First-principles data

Compound	Space group	Theory	Average DOS within approximately ±0.2 eV of the Fermi level [states/eV per atom]
Mg4Pt2GaPb	P-6m2	LAK	0.185